We ran DFT (PBE) on orthorhombic PdCoSi2 (Pmc2_1) and found that its calculated Eg is 0.00 eV.
We ran DFT (PBEsol) on YSc2N3 (P2/m) and found that its calculated Eg is 0.00 eV.